Crystal	Symmetry	Case	Method	Result	experiment
Mg2Ga2Te5	No. 164	-	HSE	V/N 31 Å3/atom	-
Co5Ga6	No. 71	-	r²SCAN	V/N 12 Å3/atom	-
Ga2SiTe	No. 122	-	AMSET without the carriers' screening of phonons (r2SCAN's bands fitted to HSE06's, with spin-orbit coupling)	AMSET hole drift mobility at T = 600 K 112 cm² V⁻¹ s⁻¹; p-type PF_max (AMSET, 600 K) 31.2 μW/(cm K²); AMSET thermopower at 600 K for 10¹⁹ cm⁻³ hole doping 340 uV/K; peak p-type ZT at 600 K with an assumed lattice thermal conductivity 0.94; AMSET-calculated p-type mobility at 600 K along the axis with the second-highest mobility 117 cm² V⁻¹ s⁻¹; polar optical phonon scattering rate of holes in the pure crystal at 600 K 33.5 per ps	-
KPb4S5	No. 12	-	r2SCAN+rVV10	formation energy -0.7 eV atom⁻¹	-
ordered Zr0.2Ti0.8C	No. 12	-	r²SCAN	shear modulus of elasticity 181 GPa; E-modulus 438 GPa	-
Li2Pt2Sn	No. 164	-	r2SCAN+rVV10	magnetization M 0.0 μ_B/atom	-
PbZr2O6	No. 162	-	r²SCAN	B_0 166 GPa	-
InGa4Sb5	Imm2	temperature: 300	Boltzmann equation in r2SCAN	isotropic average of the lattice thermal conductivity tensor at 300 K (Boltzmann transport, r2SCAN meta-GGA) 16.21 W/(m·K); smallest eigenvalue of the κ_L tensor at 300 K (r2SCAN-BTE) 14.12 W/(m·K); κ_L anisotropy (max/min) at 300 K from the r²SCAN phonon BTE 1.34; mean relative phonon linewidth at 300 K (BTE, r2SCAN) 0.57 %; proportion of κ_L due to wave-like phonon tunnelling at 300 K (Boltzmann equation, r2SCAN) 0.82 %	Ga0.8In0.2Sb (alloy, F-43m): thermal conductivity 0.068 W/(cm K) (polycrystal, 300 K)
ZrPtGe(101) surface	No. 62	-	r²SCAN	E_vac − E_F 3.8 eV	-
NbNi2Te3(10-1) surface	No. 11	spin polarisation off	r2SCAN+rVV10	E_vac − E_F 4.8 eV	-
Ba2GeTe4	No. 11	-	HSE	magnetization M 0.0 μ_B/atom	-
Sb2SiTe4	No. 166	-	HSE06+D3	magnetization M 0.0 μ_B/atom	-
YInTe2	No. 166	-	HSE	calculated VBM–CBM gap 0.5 eV	-
K2NaInF6	No. 225	-	r²SCAN	crystal density 3.52 g/cm3; decomposition energy ΔE_d (compound minus competing phases) 10 meV per atom; crystal binding energy relative to isolated atoms 4.04 eV atom⁻¹	-
AgMg2GaTe4	No. 121	-	Boltzmann equation in r2SCAN	relative coherence contribution to the lattice thermal conductivity at 300 K (r2SCAN) 2.69 %; κ_L anisotropy (max/min) at 300 K from the r²SCAN phonon BTE 1.01; smallest eigenvalue of the κ_L tensor at 300 K (r2SCAN-BTE) 2.73 W/(m·K); mean phonon Γ/ω (r2SCAN, 300 K) 1.5 %; isotropic average of the lattice thermal conductivity tensor at 300 K (Boltzmann transport, r2SCAN meta-GGA) 2.74 W/(m·K)	-
ScInO3	No. 185	temperature: 300	GGA-PBEsol	lattice thermal conductivity κ_l parallel to c at T = 300 K from Boltzmann transport calculations with the PBEsol functional 3.11 W/(m·K)	-